DFT results

DFT-r2SCAN gives the Si(001)/VSi2 interface, with segregated Pd an interface energy per unit area of 1.35 J m-2.
r²SCAN+rVV10 with HSE06 band edges predicts that R-3m Bi(01-12) on P3221 SiO2(01-11) (remark: this method failed a lab check: a barrier's change between two metals on one substrate) has an n-type Schottky barrier of 3.72 eV and a p-type Schottky barrier of 4.14 eV.
r²SCAN+rVV10 with dielectric-dependent hybrid r²SCAN band edges predicts that the hexagonal InN(10-10)/cubic Ge(111) interface (remark: this method missed its lab check) has a conduction-band edge of InN above that of Ge of -1.06 eV.
r²SCAN+rVV10 predicts that fcc Pt(100) covered by perovskite LaLuO3(100) (remark: an idealized interface; this method failed its lab check) has an inverse interface capacitance (electronic and ionic response) of 0.4 m²/F and a relaxed-ion interfacial contribution to the equivalent oxide thickness of 0.1 Å.
r²SCAN+rVV10 with HSE06 band edges gives the monolayer SnO/Zn(10-10) interface (remark: this method failed a lab check: a barrier's change between two contacts, against spectra) an n-type Schottky barrier of 1.775 eV and a p-type Schottky barrier of 2.214 eV.
DFT-HSE06 gives Sb-for-Si substitution at the C49-TiSi2(131)//Si(111) interface (1.3·10¹⁴ at./cm²) (remark: the reference site may not be converged; an idealized interface; the same calculation in r2SCAN failed its lab check) an energy change on moving the impurity from bulk silicon to the interface of -1.25 eV, a ΔE_seg from C49-TiSi2 of -1.76 eV and a transfer energy of the impurity from bulk Si to bulk C49-TiSi2 of 0.51 eV.
HSE06 + spin-orbit coupling gives the AlN/InxGa1−xN (x = 0.1875) heterojunction, strained to GaN (0001) a conduction-band edge of In0.1875Ga0.8125N above that of AlN of -1.915 eV, a calculated band gap Eg of AlN of 5.080 eV and a calculated band gap Eg of In0.1875Ga0.8125N of 2.385 eV.
r²SCAN+rVV10 with HSE06 band edges predicts that orthorhombic CuTe(001) on top of orthorhombic GeS(100) (remark: this method failed a lab check: a barrier's change between two metals on one substrate) has an n-type Schottky barrier of 1.26 eV and a p-type Schottky barrier of 0.43 eV.
DFT-r2SCAN gives the H-terminated diamond(111)/Ti2N interface an interface energy per unit area of 1.54 J m-2.
r²SCAN with hybrid band edges, after melting in r²SCAN predicts that the Y2O3–GaAs interface (remark: this method failed its lab check) has a CBO (Y2O3 relative to GaAs) of 1.444 eV and a VBO (barrier for holes) of 2.788 eV.
HSE06 + spin-orbit coupling gives In0.625Al0.375As0.75Sb0.25/Al0.4375Ga0.5625Sb on GaSb(001) a conduction-band edge of Al0.4375Ga0.5625Sb above that of In0.625Al0.375As0.75Sb0.25 of 0.735 eV, a valence-band edge of In0.625Al0.375As0.75Sb0.25 above that of Al0.4375Ga0.5625Sb of -0.292 eV, a calculated band gap Eg of In0.625Al0.375As0.75Sb0.25 of 0.676 eV and a calculated band gap Eg of Al0.4375Ga0.5625Sb of 1.120 eV.
r²SCAN+rVV10 predicts that Nb(110) on C49-structured TiSi2(111) has an equilibrium interfacial distance d0 of 1.51 Å.
r²SCAN with HSE06 band edges predicts that the c-BN(001)/ErPt2 interface (remark: this method failed its lab check; 4f levels left out) has an n-type Schottky barrier of 4.11 eV and a p-type Schottky barrier of 1.68 eV.
r²SCAN+rVV10 gives P42/mnm CrO2(110) on I-42d CuGaSe2(101) (remark: this method failed a lab check: work of separation) a separation work of 1.16 J m-2.
r²SCAN+rVV10 predicts that Ir(111) on PtSi(011) (remark: this method failed its lab check) has an ideal work of separation (W_sep) of 3.59 J m-2, an effective work of adhesion min(W_sep, 2γ_metal) of 3.59 J m-2 and an angle of contact of 76 °.
HSE06 + spin-orbit coupling predicts that the Al0.75Ga0.25As0.5625Sb0.4375/AlAs1−xSbx (x = 0.4375) heterojunction, strained to InP (001) has a conduction-band edge of AlAs0.5625Sb0.4375 above that of Al0.75Ga0.25As0.5625Sb0.4375 of -0.121 eV, a valence-band edge of Al0.75Ga0.25As0.5625Sb0.4375 above that of AlAs0.5625Sb0.4375 of 0.130 eV, a calculated band gap Eg of Al0.75Ga0.25As0.5625Sb0.4375 of 1.544 eV and a calculated band gap Eg of AlAs0.5625Sb0.4375 of 1.553 eV.